Computed values

clean (111)-oriented silver surface, recoil ejection of Ag from the surface, E_recoil = 3.86 eV, directed along the outward normal, on the topmost Ag (9 Ag–Ag bonds to the slab), A_cell = 0.86 nm², T = 0 K, single run by r²SCAN molecular dynamics => force pulling the Ag back (at 190.77 fs) 0.70 eV/Å, force pulling the Ag back (at 244.77 fs) 0.30 eV/Å